AlPd6Sr2P (space group R-3m) by r²SCAN => states at the Fermi level 0.074 per eV per atom
AgAsSe2 (space group P4mm) by r²SCAN => states at the Fermi level 0.039 per eV per atom